[r2SCAN] Th at the Ir(111)/TiN(001) coincidence interface, one solute atom per 1.02 nm², matched at 16:11 surface cells, rotated by 4.3°, TiN strained by 3.6% and 0.3% (remark: not checked against measurements; an idealized interface, with no sites tried inside the TiN): E_seg^FS, solute from a bulk substitutional site in Ir to the TiN fracture surface (negative = binding) = 1.10 eV
[r2SCAN+rVV10] Cu at the coincidence interface of Ir(111) with two sheets of graphene, one solute atom per 0.83 nm², matched at 13:16 surface cells, rotated by 13.9°, graphene strained by -0.5% and -0.5% (remark: not checked against measurements; an idealized interface, with no sites tried inside the graphene): free-surface segregation energy from a substitutional site in bulk Ir (negative if bound) (solute on the graphene fracture surface) = 2.98 eV